Calculated properties

## a-InGaZnO4 (cooling rate 270 K/ps), In atom (neighbours O at 2.04, 2.12, 2.22, 2.28 and 2.48 Å; nearest metal Ga at 2.99 Å; 2.04 Å from the defect) with the most spin in its sphere at an O vacancy (charge +1; the missing O was bonded to 2 In and 2 Zn; nearest metals Zn at 1.8 Å, In at 2.0 Å, Zn at 2.1 Å, In at 2.4 Å and Ga at 3.4 Å)
r2SCAN meta-GGA results
remark: a learned potential made the glass; it may ionize in a larger cell; this form is never the stable one in HSE06
net s spin on the atom (in its PAW sphere): 0.074 electrons
net p spin on the atom (in its PAW sphere): 0.044 electrons
net d spin on the atom (in its PAW sphere): 0.005 electrons